trigonal strontium yttrium iron oxide Sr3YFe2O9 in P-3m1 by r²SCAN → Curie transition temperature 270 K, magnon stiffness 347 meV Å², exchange stiffness parameter 5.1 pJ/m
monoclinic Ca2MgIr2 intermetallic in C2/c by r²SCAN → Curie transition temperature 62 K, magnon stiffness 777 meV Å², exchange stiffness parameter 1.4 pJ/m
hexagonal Eu4OI6 in P63mc by r2SCAN+U → Curie transition temperature 7.3 K, MFA critical temperature Tc 15 K, TCW 15 K, spin wave (SW) bandwidth WSW 1.9 meV, magnon stiffness 1.8 meV Å², exchange stiffness parameter 0.05 pJ/m
cubic CoZn7 intermetallic in Fm-3m by r²SCAN → Curie transition temperature 296 K, MFA critical temperature Tc 483 K, TCW 483 K, spin wave (SW) bandwidth WSW 322 meV
orthorhombic Ti6Mn5Rh intermetallic in Immm by r²SCAN → Curie transition temperature 788 K, MFA critical temperature Tc 1000 K, TCW 1000 K, spin wave (SW) bandwidth WSW 481 meV
orthorhombic Y2CoGa intermetallic in Amm2 by r²SCAN → Curie transition temperature 265 K, MFA critical temperature Tc 372 K, TCW 372 K, spin wave (SW) bandwidth WSW 208 meV, magnon stiffness 695 meV Å², exchange stiffness parameter 2.4 pJ/m
trigonal rubidium sodium mercury fluoride Rb3Na2HgF9 in P-3m1 by r²SCAN → Curie transition temperature 36 K, MFA critical temperature Tc 43 K, TCW 43 K, spin wave (SW) bandwidth WSW 14 meV, magnon stiffness 125 meV Å², exchange stiffness parameter 0.40 pJ/m
orthorhombic lanthanum tin antimonide La5Sn2Sb2 in Cmce by r²SCAN → Curie transition temperature 57 K, MFA critical temperature Tc 73 K, TCW 73 K, spin wave (SW) bandwidth WSW 65 meV, magnon stiffness 357 meV Å², exchange stiffness parameter 0.45 pJ/m
trigonal yttrium aluminum nitride Y9Al3N2 in P-3m1 by r²SCAN → Curie transition temperature 9.8 K
NiAuSe4 in P2/m by r²SCAN → Curie transition temperature 232 K, MFA critical temperature Tc 340 K, TCW 340 K
orthorhombic ZrNi5 intermetallic in Cmmm by r²SCAN → Curie transition temperature 101 K, MFA critical temperature Tc 138 K, TCW 138 K, spin wave (SW) bandwidth WSW 239 meV
orthorhombic silver nickel fluoride AgNiF4 in Cmmm by r²SCAN → Curie transition temperature 193 K, MFA critical temperature Tc 251 K, spin wave (SW) bandwidth WSW 203 meV, magnon stiffness 628 meV Å², exchange stiffness parameter 3.3 pJ/m